Relaxed structures from a DFT study of an O vacancy near the interface of amorphous HfO2 on amorphous Al2O3

They can include metastable forms and reference structures, such as a clean host or a free molecule. Learned potentials proposed many of the starting structures, and made any amorphous part.

A periodic cell (Al52Hf40O157), relaxed in r2SCAN:
249
Lattice="11 0 0 0 11 0 0 0 23.3476" pbc="T T T"
Al 3.387 7.124 0.029
O 0.746 4.495 0.095
Hf 0.057 6.551 0.219
Hf 1.155 9.485 0.358
O 2.434 0.142 0.496
Hf 4.667 2.242 0.454
O 9.658 3.076 0.487
O 3.791 5.403 0.517
O 7.165 7.275 0.599
Hf 8.156 1.841 0.809
Hf 4.486 9.944 0.993
Hf 8.152 8.926 1.111
O 10.097 8.208 1.168
O 4.455 7.769 1.333
O 1.608 7.592 1.359
O 8.573 10.988 1.457
O 0.915 1.854 1.603
O 7.536 4.975 1.567
O 6.298 9.837 1.748
Hf 5.377 5.78 1.835
O 4.404 1.1 2.025
O 5.066 3.722 1.995
O 10.293 5.636 2.035
Hf 0.088 3.692 2.072
O 0.79 10.019 2.249
Hf 2.281 0.645 2.699
O 7.083 1.792 2.658
O 3.39 9.888 2.675
O 1.796 4.18 2.785
Hf 0.156 8.087 3.073
O 8.282 9.039 3.155
Hf 8.548 5.301 3.279
O 3.993 6.12 3.317
Hf 2.979 7.955 3.276
Hf 7.308 10.86 3.32
O 9.588 3.483 3.526
O 6.666 6.417 3.488
Hf 5.261 2.601 3.682
O 3.458 1.802 4.127
O 1.341 6.66 4.119
O 9.469 7.025 4.103
O 7.14 3.998 4.316
O 8.921 0.484 4.431
O 1.233 0.83 4.414
Hf 2.568 5.036 4.367
Hf 7.426 7.959 4.643
O 6.285 9.733 4.729
O 4.562 4.179 4.772
O 10.902 9.084 4.872
Hf 8.414 2.452 4.975
O 3.169 8.57 5.136
O 6.429 1.593 5.192
Hf 10.728 0.022 5.381
O 1.753 3.45 5.464
Hf 5.984 5.43 5.47
O 7.968 6.035 5.7
O 5.691 7.43 5.81
Hf 2.561 1.607 6.017
Hf 10.29 7.424 6.032
O 4.16 0.259 6.141
O 10.226 1.959 6.074
O 8.557 8.718 6.104
Hf 4.687 9.274 6.059
O 10.463 5.394 6.281
O 2.596 5.67 6.486
O 1.409 0.005 6.792
O 8.218 3.255 6.812
O 4.344 2.847 7.055
Hf 0.938 4.267 7.115
Hf 5.642 1.27 7.191
O 0.878 8.155 7.291
O 6.29 5.041 7.43
O 9.938 10.573 7.364
O 7.773 0.856 7.501
Hf 8.59 5.141 7.483
Hf 7.958 9.871 7.609
O 5.925 10.134 7.707
O 1.622 2.441 7.821
Hf 2.507 7.107 7.867
O 9.368 7.147 7.868
O 3.741 8.741 7.915
Hf 9.509 1.839 7.997
O 10.172 3.835 8.346
Hf 0.668 9.98 8.351
Hf 4.947 4.064 8.619
O 1.278 5.608 8.616
O 3.92 0.849 8.741
O 6.067 2.395 8.929
O 4.106 5.966 9.232
O 0.022 0.82 9.331
O 8.456 9.378 9.428
O 8.435 5.463 9.5
Hf 4.306 9.99 9.472
Hf 2.233 1.702 9.628
O 3.18 3.598 9.615
O 2.147 10.384 9.756
O 8.928 2.216 9.936
Hf 9.468 7.386 9.878
O 0.053 8.687 9.915
O 2.328 7.402 10.048
O 5.818 8.492 10.024
Hf 2.192 5.253 10.35
Hf 9.612 4.067 10.5
O 5.859 10.985 10.476
O 0.823 3.768 10.557
O 5.609 4.039 10.767
Hf 5.603 1.939 10.872
Hf 4.529 7.197 10.858
O 10.542 6.061 11.013
Hf 7.265 9.646 11.082
Hf 10.182 0.87 11.261
O 3.708 1.604 11.265
O 3.692 9.042 11.293
Hf 1.553 8.958 11.404
O 8.372 7.881 11.477
O 1.278 1.449 11.587
O 8.241 0.338 11.759
O 8.249 4.446 12.012
Al 6.518 4.789 12.038
O 3.242 5.957 12.023
O 6.138 6.53 12.013
O 10.161 2.713 12.107
O 10.954 10.137 12.093
Al 0.866 3.178 12.237
Al 2.736 1.234 12.735
O 6.452 2.113 12.695
Al 10.754 6.291 12.768
O 1.127 7.469 12.831
Al 7.485 7.346 12.973
O 6.871 9.117 13.011
O 0.652 4.788 13.09
O 2.113 10.459 13.192
Al 8.114 1.361 13.323
O 2.234 2.919 13.368
O 9.071 6.345 13.545
O 4.232 0.655 13.648
Al 2.753 6.614 13.64
O 9.806 0.746 13.685
O 6.581 4.624 13.828
Al 0.311 10.686 13.865
Al 8.368 4.562 13.954
O 3.531 8.209 14.001
Al 5.61 1.566 14.192
O 8.626 2.832 14.287
Al 3.566 10.024 14.253
O 7.012 0.501 14.519
O 4.364 5.891 14.489
Al 1.519 4.092 14.682
O 6.747 7.305 14.734
Al 6.832 9.739 14.672
O 0.858 1.206 14.877
Al 10.209 2.124 14.914
Al 4.895 7.555 15.026
Al 5.392 4.641 15.114
O 1.938 5.842 15.076
O 10.815 9.638 15.2
O 10.827 3.817 15.336
O 5.174 9.514 15.283
O 5.211 2.843 15.359
O 8.217 9.184 15.617
O 8.407 5.212 15.778
O 3.032 10.786 15.77
Al 8.198 7.303 15.884
Al 2.181 1.335 16.04
O 2.393 3.195 15.99
O 9.975 7.08 16.189
O 9.634 1.215 16.321
Al 9.316 10.416 16.348
Al 10.227 5.185 16.428
Al 0.052 8.454 16.492
O 4.32 7.38 16.691
Al 2.244 6.252 16.818
O 5.843 4.901 16.871
Al 4.342 10.304 16.983
Al 5.486 2.426 17.13
O 1.619 7.923 17.149
O 5.26 0.757 17.227
O 7.231 2.851 17.342
Al 7.63 4.658 17.317
O 0.697 5.511 17.362
O 7.363 7.18 17.485
Al 8.491 1.654 17.558
O 10.338 9.69 17.622
O 8.005 10.972 17.608
O 2.47 1.544 17.747
Al 2.529 3.386 17.783
Al 5.624 7.646 17.822
O 9.551 4.369 17.911
O 3.18 5.187 17.895
O 5.546 9.369 18.029
O 2.974 10.065 18.203
O 4.396 3.176 18.401
Al 4.895 4.995 18.448
Al 2.123 8.655 18.687
Al 6.909 10.228 18.729
O 1.147 3.549 18.938
Al 0.129 5.058 19.039
O 9.108 2.058 19.128
O 7.595 5.124 19.061
Al 2.682 0.501 19.25
O 5.328 6.595 19.177
Al 10.685 10.37 19.227
Al 8.014 6.96 19.268
O 0.851 0.623 19.539
O 9.744 6.838 19.468
O 7.676 8.839 19.529
Al 8.791 3.838 19.577
O 0.669 8.976 19.657
O 1.113 6.235 20.002
O 3.046 7.914 19.963
O 6.694 0.428 20.088
Al 0.986 2.299 20.175
O 2.742 1.996 20.272
O 5.336 4.442 20.27
Al 3.966 3.216 20.396
Al 10.995 7.547 20.442
O 9.432 10.79 20.367
Al 8.25 1.289 20.531
O 10.238 4.233 20.525
O 3.754 10.637 20.559
Al 2.683 6.311 20.816
O 7.816 3.049 20.864
Al 5.734 6.086 20.979
O 7.287 6.96 21.01
O 2.967 4.533 21.142
Al 7.259 8.7 21.245
Al 3.969 8.884 21.163
Al 5.271 0.299 21.259
O 5.06 2.236 21.412
O 5.663 9.363 21.515
Al 6.366 3.483 21.664
O 4.338 6.955 21.718
O 0.459 2.406 21.875
O 0.049 8.067 22.142
Al 9.542 10.64 22.115
O 8.478 1.025 22.303
Al 10.367 3.869 22.323
O 6.388 5.096 22.419
O 8.412 9.315 22.432
O 1.971 6.379 22.495
O 9.447 5.532 22.715
O 3.114 8.909 22.821
O 0.105 10.948 22.811
Al 2.508 4.537 22.92
O 5.135 0.369 23.033
Al 1.327 1.497 23.225
O 2.812 2.769 23.226
O 6.591 2.71 23.314
Al 7.786 5.745 23.307

A periodic cell (Al52Hf40O157, charge +2), relaxed in r2SCAN:
249
Lattice="11 0 0 0 11 0 0 0 23.3476" pbc="T T T"
O 0.744 4.494 0.105
Hf 0.053 6.528 0.209
Hf 1.179 9.484 0.36
O 2.416 0.14 0.499
Hf 4.677 2.288 0.454
O 9.67 3.066 0.509
O 3.833 5.391 0.495
O 7.037 7.223 0.628
Hf 8.15 1.836 0.798
Hf 4.48 9.974 0.914
Hf 8.033 8.908 1.083
O 9.944 8.11 1.176
O 4.404 7.769 1.329
O 1.503 7.596 1.41
O 7.551 4.965 1.542
O 8.519 10.962 1.457
O 0.949 1.86 1.65
Hf 5.444 5.781 1.786
O 6.25 9.801 1.769
O 4.39 1.129 2.024
O 5.092 3.746 2.007
Hf 0.079 3.695 2.089
O 10.298 5.648 2.072
O 0.79 9.857 2.341
O 3.363 9.869 2.565
Hf 2.319 0.673 2.725
O 7.065 1.781 2.652
O 1.756 4.263 2.84
Hf 10.882 8.048 3.035
Hf 2.995 7.905 3.086
O 8.31 9.016 3.138
Hf 8.512 5.266 3.273
O 4.017 6.204 3.309
Hf 7.323 10.859 3.312
O 9.569 3.473 3.53
O 6.662 6.406 3.471
Hf 5.267 2.601 3.68
O 1.385 6.901 3.911
O 3.444 1.835 4.125
O 9.423 7.005 4.109
O 7.103 3.984 4.317
O 8.915 0.473 4.434
O 1.25 0.804 4.424
Hf 2.604 5.039 4.416
Hf 7.392 7.954 4.639
O 4.51 4.223 4.739
O 6.265 9.712 4.691
O 10.832 9.054 4.843
O 3.255 8.604 4.901
Hf 8.398 2.436 4.991
O 6.414 1.583 5.184
Hf 10.73 0.011 5.397
O 1.753 3.48 5.464
Hf 5.976 5.428 5.504
O 7.938 6.033 5.707
O 5.659 7.42 5.789
Hf 2.552 1.604 6.044
Hf 4.653 9.284 6.019
O 4.139 0.261 6.107
O 10.214 1.949 6.077
Hf 10.242 7.453 6.117
O 8.505 8.712 6.104
O 10.442 5.431 6.274
O 2.489 5.771 6.396
O 8.191 3.252 6.812
O 1.39 10.995 6.797
O 4.343 2.862 7.044
Hf 0.878 4.25 7.125
Hf 5.62 1.264 7.206
O 0.838 8.158 7.301
O 9.915 10.551 7.352
O 7.751 0.847 7.505
O 6.277 5.041 7.45
Hf 8.554 5.132 7.505
Hf 7.93 9.861 7.631
O 5.899 10.124 7.674
O 1.608 2.44 7.812
Hf 2.473 7.108 7.898
O 9.305 7.166 7.893
O 3.69 8.746 7.852
Hf 9.482 1.825 8.016
O 10.144 3.83 8.329
Hf 0.638 9.993 8.387
O 1.278 5.564 8.598
O 3.888 0.831 8.692
Hf 4.936 4.053 8.656
O 6.046 2.374 8.94
O 4.087 5.967 9.213
O 10.992 0.815 9.331
O 8.443 9.395 9.449
O 8.421 5.457 9.509
Hf 4.287 9.976 9.451
Hf 2.226 1.7 9.636
O 3.164 3.597 9.618
O 2.136 10.385 9.755
O 8.906 2.219 9.937
Hf 9.446 7.388 9.913
O 0.031 8.689 9.923
O 2.283 7.39 10.027
O 5.803 8.483 9.996
Hf 2.164 5.245 10.368
O 5.833 10.974 10.447
Hf 9.592 4.061 10.526
O 0.806 3.752 10.551
O 5.601 4.027 10.774
Hf 5.616 1.922 10.897
Hf 4.534 7.182 10.856
O 10.534 6.056 11.017
Hf 7.236 9.646 11.095
O 3.708 1.591 11.243
Hf 10.16 0.858 11.286
O 3.679 9.02 11.267
Hf 1.541 8.952 11.424
O 8.354 7.884 11.492
O 1.275 1.438 11.579
O 8.209 0.342 11.765
O 8.237 4.437 12.023
O 3.233 5.958 12.01
O 6.13 6.519 12.013
O 10.155 2.707 12.111
Al 6.504 4.774 12.059
O 10.948 10.132 12.099
Al 0.863 3.164 12.238
Al 2.737 1.222 12.728
O 6.448 2.119 12.716
Al 10.747 6.283 12.781
O 1.119 7.463 12.827
Al 7.471 7.34 12.987
O 6.844 9.111 13.016
O 0.662 4.783 13.076
O 2.111 10.448 13.194
Al 8.104 1.356 13.347
O 2.237 2.908 13.361
O 4.242 0.638 13.621
O 9.062 6.336 13.551
Al 2.753 6.605 13.64
O 9.803 0.744 13.674
O 6.571 4.609 13.847
Al 0.308 10.683 13.877
Al 8.359 4.556 13.98
O 3.534 8.201 13.99
Al 5.601 1.554 14.203
O 8.623 2.825 14.299
Al 3.571 10.019 14.256
O 7.002 0.491 14.533
O 4.358 5.869 14.479
Al 1.518 4.096 14.68
O 6.74 7.298 14.739
Al 6.821 9.726 14.685
O 0.854 1.206 14.874
Al 10.209 2.125 14.919
Al 4.886 7.537 15.021
Al 5.375 4.615 15.129
O 1.932 5.846 15.075
O 10.809 9.637 15.208
O 10.825 3.822 15.332
O 5.163 9.504 15.298
O 5.205 2.807 15.396
O 8.211 9.176 15.626
O 8.408 5.205 15.794
O 3.059 10.822 15.766
Al 8.197 7.297 15.888
Al 2.174 1.349 16.038
O 2.391 3.203 15.987
O 9.973 7.074 16.195
O 9.637 1.21 16.322
Al 10.235 5.188 16.437
Al 9.31 10.41 16.359
Al 0.046 8.449 16.495
O 4.292 7.339 16.682
Al 2.266 6.264 16.815
O 5.835 4.896 16.878
Al 4.328 10.309 16.997
Al 5.496 2.399 17.167
O 1.614 7.926 17.152
O 5.299 0.723 17.347
Al 7.621 4.673 17.334
O 7.236 2.856 17.373
O 0.712 5.514 17.368
O 7.353 7.163 17.483
Al 8.502 1.656 17.564
O 10.334 9.681 17.632
O 8.006 10.976 17.615
O 2.467 1.553 17.746
Al 2.52 3.394 17.779
Al 5.607 7.623 17.805
O 9.567 4.385 17.937
O 3.173 5.186 17.916
O 5.501 9.336 18.023
O 2.95 10.073 18.203
O 4.386 3.167 18.411
Al 4.887 4.984 18.446
Al 2.104 8.662 18.685
Al 6.839 10.266 18.686
O 1.153 3.547 18.951
Al 0.138 5.046 19.037
O 9.124 2.048 19.139
O 7.601 5.134 19.086
Al 2.666 0.511 19.243
O 5.327 6.586 19.173
Al 10.674 10.369 19.23
Al 7.998 6.985 19.269
O 0.837 0.627 19.542
O 9.715 6.9 19.511
O 7.6 8.861 19.509
Al 8.796 3.834 19.582
O 0.673 8.991 19.686
O 1.08 6.236 20.033
O 3.036 7.908 19.953
O 6.685 0.426 20.104
Al 0.974 2.296 20.183
O 2.731 1.989 20.292
O 5.336 4.432 20.263
Al 3.954 3.215 20.381
O 9.432 10.768 20.394
Al 8.256 1.273 20.53
O 10.244 4.223 20.541
Al 10.987 7.571 20.466
O 3.759 10.642 20.552
Al 2.669 6.304 20.791
O 7.825 3.037 20.871
Al 5.748 6.078 20.945
O 7.281 6.981 21.035
O 2.962 4.536 21.142
Al 3.962 8.899 21.128
Al 7.223 8.729 21.219
Al 5.262 0.329 21.256
O 5.044 2.251 21.424
Al 6.365 3.482 21.64
O 5.635 9.377 21.592
O 4.357 6.957 21.685
O 0.454 2.386 21.896
Al 9.527 10.617 22.138
O 0.083 8.091 22.193
O 8.472 1.011 22.314
Al 10.363 3.848 22.324
O 6.378 5.09 22.406
O 8.38 9.293 22.439
O 1.992 6.384 22.512
O 9.445 5.531 22.724
O 3.103 8.898 22.808
Al 2.511 4.541 22.914
O 0.067 10.928 22.898
O 5.149 0.42 23.037
Al 1.329 1.514 23.248
O 2.805 2.779 23.248
O 6.602 2.729 23.312
Al 7.774 5.755 23.265
Al 3.472 7.096 23.285

A periodic cell (Al52Hf40O157, charge +1, net moment 1 μB), relaxed in r2SCAN:
249
Lattice="11 0 0 0 11 0 0 0 23.3476" pbc="T T T"
Al 3.3 7.154 0.013
O 0.736 4.506 0.135
Hf 0.043 6.546 0.23
Hf 1.19 9.492 0.333
Hf 4.685 2.313 0.448
O 2.418 0.161 0.534
O 9.656 3.071 0.501
O 3.753 5.446 0.523
O 7.091 7.254 0.642
Hf 8.15 1.834 0.81
Hf 4.508 9.991 0.953
Hf 8.055 8.939 1.096
O 1.726 7.592 1.179
O 10.037 8.213 1.156
O 4.411 7.831 1.319
O 8.572 10.977 1.491
O 7.486 4.975 1.581
O 0.963 1.91 1.671
Hf 5.37 5.838 1.815
O 6.298 9.82 1.809
O 4.394 1.176 2.02
O 5.059 3.779 1.983
O 10.184 5.63 2.023
Hf 0.021 3.729 2.104
O 0.9 9.825 2.363
O 7.047 1.767 2.637
O 3.449 9.941 2.649
Hf 2.348 0.72 2.749
O 1.641 4.359 2.949
Hf 2.897 8.007 3.061
Hf 10.678 8.29 3.133
O 8.431 9.018 3.175
Hf 8.443 5.265 3.319
O 3.891 6.277 3.291
Hf 7.355 10.883 3.372
O 9.509 3.463 3.521
O 6.604 6.446 3.489
Hf 5.266 2.649 3.673
O 1.195 7.111 3.72
O 3.467 1.842 4.142
O 9.433 6.959 4.178
O 7.034 3.964 4.344
O 1.257 0.843 4.437
O 8.945 0.523 4.485
Hf 2.521 5.146 4.469
O 4.442 4.274 4.67
Hf 7.472 7.922 4.733
O 6.349 9.71 4.746
Hf 8.371 2.472 5.036
O 3.219 8.52 4.95
O 10.788 9.125 4.967
O 6.426 1.544 5.148
Hf 10.763 0.088 5.474
O 1.883 3.521 5.532
Hf 5.832 5.48 5.566
O 7.814 5.993 5.696
O 5.708 7.482 5.839
Hf 4.646 9.255 6.025
O 4.155 0.234 6.081
Hf 2.618 1.622 6.086
O 10.261 2.054 6.149
O 10.165 5.132 6.124
O 1.515 6.087 6.088
Hf 10.593 7.195 6.082
O 8.565 8.585 6.233
O 1.403 0.021 6.827
O 8.121 3.202 6.874
O 4.341 2.82 6.997
Hf 0.704 4.144 7.037
Hf 5.63 1.23 7.193
O 0.916 8.238 7.35
O 9.894 10.631 7.405
O 7.721 0.838 7.48
O 6.278 5.028 7.484
Hf 8.482 5.117 7.476
Hf 7.925 9.844 7.58
O 5.885 10.105 7.681
O 1.616 2.43 7.825
O 9.627 6.934 7.845
Hf 2.498 7.034 7.798
O 3.718 8.693 7.859
Hf 9.421 1.809 8.061
O 10.082 3.817 8.392
O 1.504 5.34 8.438
Hf 0.63 9.989 8.396
Hf 4.903 4.045 8.627
O 3.879 0.793 8.663
O 6.014 2.361 8.918
O 4.121 5.931 9.281
O 10.994 0.84 9.364
O 8.4 9.251 9.367
Hf 4.296 9.939 9.437
O 8.384 5.487 9.515
Hf 2.226 1.676 9.624
O 3.198 3.532 9.681
O 2.131 10.362 9.756
O 2.181 7.316 9.913
Hf 9.443 7.34 9.861
O 10.989 8.708 9.929
O 8.858 2.196 9.975
O 5.813 8.463 10.015
Hf 2.187 5.225 10.328
O 5.864 10.951 10.423
O 0.796 3.77 10.548
Hf 9.583 4.056 10.515
O 5.624 4.004 10.777
Hf 5.615 1.903 10.872
Hf 4.581 7.133 10.871
O 10.539 6.046 10.995
Hf 7.264 9.61 11.071
O 3.727 1.511 11.239
O 3.642 8.938 11.218
Hf 10.188 0.853 11.297
Hf 1.519 8.909 11.374
O 8.391 7.869 11.492
O 1.29 1.446 11.586
O 8.245 0.29 11.762
O 8.254 4.432 12.036
O 3.223 5.97 11.998
O 6.162 6.493 12.024
O 10.165 2.706 12.107
Al 6.522 4.744 12.06
O 10.977 10.125 12.106
Al 0.875 3.17 12.228
Al 2.75 1.211 12.726
O 6.471 2.092 12.696
Al 10.751 6.272 12.761
O 1.118 7.453 12.819
Al 7.503 7.327 12.98
O 6.848 9.092 12.999
O 0.662 4.778 13.082
O 2.131 10.45 13.202
Al 8.121 1.336 13.332
O 2.252 2.91 13.356
O 4.256 0.638 13.635
O 9.079 6.325 13.553
Al 2.751 6.611 13.628
O 9.824 0.736 13.676
O 6.583 4.587 13.851
Al 0.336 10.672 13.877
Al 8.373 4.542 13.978
O 3.545 8.198 13.988
Al 5.625 1.549 14.191
O 8.633 2.809 14.296
Al 3.582 10.017 14.258
O 7.019 0.476 14.524
O 4.373 5.865 14.471
Al 1.529 4.093 14.674
O 6.756 7.295 14.737
Al 6.832 9.711 14.668
O 0.869 1.201 14.881
Al 10.222 2.115 14.916
Al 4.897 7.531 15.016
Al 5.384 4.609 15.127
O 1.95 5.844 15.068
O 10.822 9.632 15.21
O 10.834 3.813 15.33
O 5.177 9.496 15.294
O 5.22 2.798 15.393
O 8.222 9.175 15.62
O 8.42 5.197 15.793
O 3.073 10.816 15.771
Al 8.202 7.299 15.895
Al 2.192 1.348 16.038
O 2.405 3.201 15.985
O 9.976 7.072 16.205
O 9.65 1.208 16.326
Al 10.246 5.183 16.43
Al 9.319 10.409 16.357
Al 0.054 8.447 16.5
O 4.296 7.335 16.677
Al 2.287 6.262 16.808
O 5.847 4.891 16.876
Al 4.338 10.308 17.001
O 1.622 7.921 17.15
Al 5.51 2.395 17.165
O 5.313 0.719 17.35
Al 7.632 4.663 17.328
O 0.733 5.498 17.345
O 7.25 2.85 17.362
O 7.35 7.171 17.485
Al 8.515 1.653 17.567
O 10.344 9.684 17.634
O 8.015 10.974 17.615
O 2.493 1.554 17.745
Al 2.538 3.394 17.777
Al 5.603 7.623 17.81
O 9.589 4.384 17.938
O 3.195 5.178 17.907
O 5.509 9.337 18.025
O 2.953 10.075 18.199
O 4.412 3.166 18.419
Al 4.908 4.982 18.455
Al 2.111 8.661 18.683
Al 6.846 10.27 18.691
O 1.17 3.538 18.948
Al 0.162 5.038 19.018
O 9.125 2.058 19.143
O 7.611 5.13 19.07
Al 2.685 0.51 19.247
O 5.322 6.588 19.18
Al 10.687 10.375 19.235
Al 7.99 6.985 19.274
O 0.853 0.633 19.545
O 9.708 6.909 19.514
O 7.615 8.873 19.514
Al 8.814 3.848 19.587
O 0.681 8.994 19.684
O 3.059 7.919 19.939
O 1.106 6.258 19.958
O 6.697 0.44 20.102
Al 0.998 2.301 20.195
O 2.751 1.99 20.294
O 5.357 4.443 20.277
Al 3.977 3.214 20.384
O 9.447 10.783 20.398
Al 8.261 1.285 20.539
O 10.267 4.24 20.539
Al 10.997 7.563 20.454
O 3.784 10.647 20.54
Al 2.681 6.311 20.77
O 7.849 3.057 20.887
Al 5.715 6.101 20.988
O 7.26 6.987 21.022
O 2.979 4.535 21.119
Al 3.976 8.894 21.14
Al 7.235 8.73 21.224
Al 5.279 0.326 21.266
O 5.067 2.256 21.428
Al 6.381 3.504 21.65
O 5.652 9.386 21.587
O 4.315 6.975 21.72
O 0.467 2.407 21.904
Al 9.537 10.626 22.141
O 0.068 8.094 22.173
O 8.463 1.006 22.321
Al 10.364 3.869 22.331
O 6.368 5.111 22.431
O 1.93 6.349 22.425
O 8.385 9.306 22.45
O 9.433 5.544 22.721
O 3.097 8.965 22.777
Al 2.497 4.564 22.893
O 0.071 10.954 22.902
O 5.168 0.422 23.049
O 2.812 2.802 23.238
Al 1.34 1.544 23.274
O 6.615 2.744 23.315
Al 7.768 5.742 23.32

A periodic cell (Al52Hf40O157, charge -1, net moment 1 μB), relaxed in r2SCAN:
249
Lattice="11 0 0 0 11 0 0 0 23.3476" pbc="T T T"
Al 7.766 5.703 0.002
O 0.747 4.511 0.134
Hf 0.032 6.552 0.204
Hf 4.694 2.294 0.442
Hf 1.288 9.434 0.424
O 9.683 3.06 0.522
O 3.758 5.442 0.5
O 2.474 0.161 0.648
O 7.132 7.251 0.604
Hf 8.181 1.829 0.838
Hf 4.394 9.983 1.025
Hf 8.039 8.944 1.102
O 1.718 7.467 1.159
O 10.082 8.256 1.151
O 4.398 7.841 1.307
O 8.603 10.977 1.502
O 7.479 4.956 1.599
O 0.979 1.923 1.707
O 6.299 9.837 1.783
Hf 5.291 5.852 1.89
O 5.064 3.794 1.954
O 10.177 5.663 2.029
O 4.444 1.25 2.065
Hf 0.053 3.761 2.13
O 1.04 9.673 2.482
O 7.095 1.785 2.663
Hf 2.42 0.756 2.822
O 3.615 10.063 2.909
O 1.656 4.377 2.983
Hf 2.808 8.139 2.985
Hf 10.647 8.206 3.147
O 8.408 8.997 3.172
Hf 8.407 5.256 3.337
O 3.827 6.351 3.266
Hf 7.327 10.869 3.364
O 9.522 3.473 3.531
O 6.585 6.462 3.49
Hf 5.281 2.697 3.669
O 1.171 7.076 3.741
O 3.469 1.916 4.172
O 9.393 6.938 4.217
O 7.045 3.961 4.354
O 8.932 0.499 4.486
O 1.256 0.852 4.454
Hf 2.523 5.254 4.5
O 4.464 4.343 4.591
Hf 7.439 7.917 4.75
O 6.316 9.717 4.733
Hf 8.37 2.462 5.018
O 3.152 8.475 4.972
O 10.765 9.107 4.971
O 6.413 1.548 5.149
Hf 10.754 0.073 5.471
O 1.863 3.575 5.54
Hf 5.729 5.525 5.67
O 7.747 6.023 5.748
O 5.69 7.53 5.862
Hf 4.575 9.272 5.978
O 4.115 0.253 6.079
Hf 2.598 1.679 6.089
O 10.249 2.031 6.135
O 10.144 5.15 6.142
O 1.462 6.115 6.117
Hf 10.601 7.222 6.111
O 8.532 8.621 6.237
O 1.39 0.049 6.842
O 4.301 2.811 6.921
O 8.136 3.206 6.859
Hf 0.709 4.208 7.05
Hf 5.614 1.242 7.162
O 0.935 8.239 7.356
O 9.889 10.624 7.415
O 7.712 0.853 7.481
Hf 8.464 5.128 7.474
O 6.316 5.019 7.554
Hf 7.898 9.861 7.586
Hf 2.594 6.973 7.75
O 5.856 10.135 7.676
O 1.596 2.475 7.834
O 9.601 6.968 7.857
O 3.695 8.721 7.858
Hf 9.421 1.821 8.04
O 10.083 3.819 8.396
Hf 0.644 9.966 8.373
Hf 4.79 4.111 8.515
O 1.428 5.438 8.493
O 3.845 0.826 8.668
O 5.944 2.414 8.858
O 4.064 5.961 9.283
O 10.995 0.854 9.363
O 8.385 9.263 9.377
Hf 4.283 9.971 9.419
O 8.401 5.5 9.529
Hf 2.194 1.69 9.618
O 3.164 3.556 9.695
O 2.121 10.368 9.763
Hf 9.444 7.355 9.865
O 10.997 8.704 9.937
O 8.842 2.202 9.965
O 2.255 7.356 10.022
O 5.78 8.478 10.012
Hf 2.159 5.251 10.35
O 5.866 10.992 10.399
Hf 9.573 4.058 10.499
O 0.772 3.775 10.557
Hf 5.569 1.968 10.807
O 5.596 4.04 10.776
Hf 4.507 7.179 10.876
O 10.55 6.06 11.004
Hf 7.232 9.624 11.058
O 3.7 1.525 11.238
Hf 10.179 0.847 11.273
O 3.658 9.016 11.264
Hf 1.532 8.924 11.375
O 8.374 7.883 11.492
O 1.267 1.447 11.595
O 8.25 0.279 11.756
O 8.241 4.453 12.029
Al 6.505 4.784 12.035
O 3.222 5.948 12.038
O 6.127 6.527 12.026
O 10.137 2.694 12.107
O 10.96 10.127 12.109
Al 0.845 3.168 12.228
O 6.457 2.083 12.65
Al 2.734 1.215 12.718
Al 10.745 6.283 12.766
O 1.117 7.458 12.847
Al 7.479 7.344 12.968
O 6.831 9.108 12.999
O 0.632 4.773 13.091
O 2.116 10.453 13.202
Al 8.11 1.345 13.3
O 2.229 2.911 13.355
O 4.232 0.651 13.643
O 9.068 6.34 13.556
Al 2.742 6.614 13.642
O 9.8 0.729 13.693
O 6.573 4.606 13.831
Al 8.36 4.548 13.95
Al 0.318 10.672 13.868
O 3.539 8.201 14.002
Al 5.617 1.564 14.152
Al 3.57 10.021 14.249
O 8.616 2.815 14.284
O 7.009 0.494 14.506
O 4.365 5.879 14.504
Al 1.517 4.075 14.67
O 6.752 7.297 14.735
Al 6.833 9.733 14.661
O 0.856 1.194 14.88
Al 10.201 2.107 14.91
Al 4.901 7.543 15.025
Al 5.39 4.621 15.117
O 1.937 5.824 15.069
O 10.819 9.629 15.21
O 10.827 3.794 15.329
O 5.181 9.507 15.292
O 5.224 2.816 15.359
O 8.222 9.178 15.609
O 8.415 5.19 15.784
O 3.052 10.786 15.768
Al 8.205 7.292 15.878
Al 2.187 1.326 16.032
O 2.398 3.184 15.982
O 9.979 7.064 16.196
O 9.642 1.204 16.327
Al 10.232 5.159 16.42
Al 9.325 10.404 16.353
Al 0.053 8.44 16.496
O 4.332 7.373 16.692
Al 2.247 6.228 16.808
O 5.86 4.879 16.87
Al 4.358 10.288 16.982
Al 5.504 2.399 17.128
O 1.623 7.899 17.132
O 5.28 0.733 17.274
Al 7.645 4.633 17.324
O 0.71 5.472 17.34
O 7.246 2.828 17.358
O 7.375 7.17 17.484
Al 8.513 1.637 17.577
O 10.351 9.681 17.634
O 8.018 10.959 17.614
O 2.483 1.531 17.738
Al 2.54 3.369 17.777
Al 5.636 7.631 17.821
O 9.575 4.33 17.91
O 3.195 5.169 17.883
O 5.558 9.351 18.042
O 2.974 10.052 18.182
O 4.409 3.158 18.39
Al 4.91 4.975 18.44
Al 2.14 8.634 18.663
Al 6.915 10.226 18.736
O 1.169 3.521 18.945
Al 0.154 5.029 19.023
O 9.145 2.024 19.146
O 7.631 5.106 19.064
Al 2.709 0.488 19.239
O 5.348 6.57 19.166
Al 10.717 10.353 19.245
Al 8.033 6.95 19.263
O 9.763 6.819 19.451
O 7.718 8.845 19.519
O 0.882 0.61 19.553
Al 8.827 3.815 19.587
O 0.703 8.956 19.655
O 1.152 6.235 19.916
O 3.1 7.891 19.9
O 6.745 0.414 20.116
Al 1.023 2.284 20.207
O 5.375 4.42 20.247
O 2.775 1.978 20.272
Al 4.003 3.194 20.377
Al 0.022 7.518 20.421
O 9.505 10.762 20.431
O 10.275 4.223 20.535
O 3.808 10.632 20.512
Al 8.311 1.252 20.569
Al 2.717 6.29 20.752
O 7.871 3.023 20.882
Al 5.75 6.073 20.975
O 7.293 6.967 20.99
O 3.002 4.51 21.105
Al 4.006 8.87 21.113
Al 7.291 8.706 21.231
Al 5.297 0.287 21.274
O 5.098 2.227 21.401
O 5.694 9.364 21.499
Al 6.407 3.467 21.647
O 4.346 6.948 21.695
O 0.487 2.399 21.912
O 0.005 8.028 22.12
Al 9.622 10.611 22.189
O 8.545 1.002 22.343
Al 10.374 3.854 22.348
O 6.407 5.076 22.395
O 1.943 6.335 22.378
O 8.412 9.321 22.458
O 9.419 5.49 22.724
O 3.093 8.933 22.698
Al 2.502 4.553 22.883
O 0.17 10.955 22.946
O 5.1 0.38 23.047
O 2.82 2.787 23.23
Al 1.334 1.508 23.321
O 6.633 2.697 23.305
Al 3.302 7.141 23.339
